First-principles data

When trigonal GaAuSiF6 (P3, No. 143) is calculated with r²SCAN, the magnetization M is 0.01 Bohr magnetons per atom.

We ran r²SCAN+rVV10 on hexagonal GaSi2Sb (P6_3mc, No. 186) and found that its magnetization M is 0.00 Bohr magnetons per atom.

We ran r²SCAN on tetragonal InZnV6 (P4/mmm, No. 123) and found that its magnetization M is 0.00 Bohr magnetons per atom.

We ran r²SCAN+rVV10 on monoclinic Sc2HgSiO6 (C2/c, No. 15) and found that its magnetization M is 0.00 Bohr magnetons per atom.